{"formula": "Y3Au2", "sg": "Cmmm", "xc": "r2SCAN+SOC", "density of electronic states g(E) within roughly 0.2 eV on either side of the Fermi level [states/eV per atom]": 1.015}
{"formula": "CaLaZn2As2", "sg": "P-3m1", "xc": "MGGAC", "remark": "doubtful: the average over energy may be far from the value at the Fermi level itself, and can even change the other way", "density of electronic states g(E) within roughly 0.2 eV on either side of the Fermi level [states/eV per atom]": 0.470}
{"formula": "ScRh2Ni", "sg": "P4/mmm", "case": "on the lattice of ScRh2Pt", "xc": "LDA", "density of electronic states g(E) within roughly 0.2 eV on either side of the Fermi level [states/eV per atom]": 1.199, "avg. Fermi velocity vF [10⁵ m/s]": 3.084, "highest spin moment of any atom [μ_B]": 0.000}
{"formula": "Co2P2Zr", "sg": "No. 164", "xc": "HSE", "density of electronic states g(E) within roughly 0.2 eV on either side of the Fermi level [states/eV per atom]": 0.462}
{"formula": "C4Mo2TaV", "sg": "No. 166", "case": "constrained to the Ti2TaVC4 lattice", "xc": "HSE", "density of electronic states g(E) within roughly 0.2 eV on either side of the Fermi level [states/eV per atom]": 0.397}
{"formula": "SiTa", "sg": "No. 62", "case": "uniaxial strain ∥ [001]: +1%", "xc": "OFR2", "density of electronic states g(E) within roughly 0.2 eV on either side of the Fermi level [states/eV per atom]": 0.501, "strain energy per atom [meV per atom]": 1.508, "uniaxial stress (tension positive) [GPa]": 3.270}
{"formula": "AgHf2Pd3", "sg": "No. 99", "xc": "LDA", "density of electronic states g(E) within roughly 0.2 eV on either side of the Fermi level [states/eV per atom]": 0.342}
{"formula": "Lu2Pd2PBiO2", "sg": "P4mm", "xc": "optB88-vdW", "density of electronic states g(E) within roughly 0.2 eV on either side of the Fermi level [states/eV per atom]": 0.630}
{"formula": "CrB-type scandium monosilicide", "xc": "HSEsol", "density of electronic states g(E) within roughly 0.2 eV on either side of the Fermi level [states/eV per atom]": 0.398, "avg. Fermi velocity vF [10⁵ m/s]": 5.735}
{"formula": "AsBi2PTi4", "sg": "No. 10", "xc": "GGA-PBEsol", "density of electronic states g(E) within roughly 0.2 eV on either side of the Fermi level [states/eV per atom]": 0.645, "shear modulus (VRH average) [GPa]": 50.02, "polycrystalline Young's modulus (Hill) [GPa]": 129.2, "Hill-averaged Poisson ratio": 0.291, "aggregate compressional wave velocity VP [km/s]": 4.670, "vt (polycrystal) [km/s]": 2.535}
{"formula": "Sn2CGe", "sg": "P63mc", "case": "-3.6% biaxial strain in the (10-10) plane", "xc": "OFR2", "density of electronic states g(E) within roughly 0.2 eV on either side of the Fermi level [states/eV per atom]": 0.170}
{"formula": "N4V3Zr3", "sg": "No. 155", "xc": "r²SCAN", "density of electronic states g(E) within roughly 0.2 eV on either side of the Fermi level [states/eV per atom]": 0.583}
{"formula": "L21 CuRh2Sn", "xc": "GGA-PBEsol", "density of electronic states g(E) within roughly 0.2 eV on either side of the Fermi level [states/eV per atom]": 0.400, "avg. Fermi velocity vF [10⁵ m/s]": 5.126, "unscreened plasma energy averaged over polarisation directions [eV]": 4.997, "⟨ρλ⟩ (orientational average) [10⁻¹⁶ Ω m²]": 13.40}
{"formula": "YNiAs", "sg": "P63mc", "case": "on the lattice of YPdAs", "xc": "r²SCAN", "density of electronic states g(E) within roughly 0.2 eV on either side of the Fermi level [states/eV per atom]": 0.308}
{"formula": "L12 AgPt3", "sg": "No. 221", "case": "under biaxial strain of +2.4% in the (001) plane, other dimensions fixed", "xc": "LDA", "density of electronic states g(E) within roughly 0.2 eV on either side of the Fermi level [states/eV per atom]": 0.951, "avg. Fermi velocity vF [10⁵ m/s]": 4.158, "strain energy per atom [meV per atom]": 27.07, "avg. in-plane stress (+ = tension) [GPa]": 11.23}
{"formula": "CaGa2Si2", "sg": "No. 194", "xc": "LDA", "remark": "doubtful", "density of electronic states g(E) within roughly 0.2 eV on either side of the Fermi level [states/eV per atom]": 0.402}